{"compound": "orthorhombic Cs2AgVO4", "space_group": "No. 36", "method": "DFT-PBE", "effective mass of electrons [m_e]": 0.61}
{"compound": "orthorhombic TiSi3O8", "space_group": "No. 71", "method": "DFT-PBEsol", "effective mass of electrons [m_e]": 1.47}
{"compound": "Al5As3Sb2", "space_group": "Cm", "method": "DFT-PBEsol", "remark": "doubtful", "effective mass of electrons [m_e]": 0.34}
{"compound": "Pb3Sn3S3TeSe2", "space_group": "Cm", "method": "r²SCAN+rVV10", "remark": "doubtful", "effective mass of electrons [m_e]": 0.34}
{"compound": "monoclinic AgAu3Hg4Te4I4", "space_group": "No. 6", "method": "DFT-PBEsol", "effective mass of electrons [m_e]": 0.21}
{"compound": "hexagonal boron nitride", "space_group": "No. 187", "system": "2D form, 1L nanosheet", "method": "WC", "remark": "doubtful", "effective mass of electrons [m_e]": 0.93}
{"compound": "monoclinic Ga7AlSb3As5", "space_group": "No. 6", "method": "DFT-r2SCAN", "effective mass of electrons [m_e]": 0.06}
{"compound": "trigonal Pb3Hf2TiO9", "space_group": "No. 156", "method": "DFT-PBEsol", "remark": "doubtful", "effective mass of electrons [m_e]": 0.37}
{"compound": "TlGaTeSe", "space_group": "Ima2", "method": "PW91", "remark": "doubtful: the gap is so narrow that the bands may be inverted", "effective mass of electrons [m_e]": 0.37}
{"compound": "GaAlIn2O6", "space_group": "Cm", "method": "DFT-PBE", "effective mass of electrons [m_e]": 0.21}
{"compound": "MgZnSi2O6", "space_group": "R3", "method": "DFT-PBE", "effective mass of electrons [m_e]": 0.37}
{"compound": "monoclinic ordered Mg0.5Zn0.5I2", "space_group": "No. 10", "system": "2D form, 1L nanosheet", "method": "r²SCAN+rVV10", "effective mass of electrons [m_e]": 0.39}
{"compound": "YLuV2O8", "space_group": "I-4", "method": "PBE+U", "remark": "doubtful", "effective mass of electrons [m_e]": 3.02}
{"compound": "monoclinic SnGeSeTe", "space_group": "No. 11", "method": "LDA (VWN)", "remark": "doubtful", "effective mass of electrons [m_e]": 0.18}
{"compound": "Lu6AlGaO12", "space_group": "R-3", "method": "DFT-PBEsol", "effective mass of electrons [m_e]": 0.43}
{"compound": "Ca6N2AsP", "space_group": "Pmn21", "method": "mBJ", "effective mass of electrons [m_e]": 0.53}